Simulation summary

At the GFN1-xTB (tight binding) level, hexagonal SnGe (tin germanide) in P6₃mc, no. 186 shows an energy relative to the P2 structure of 143.3 meV/atom.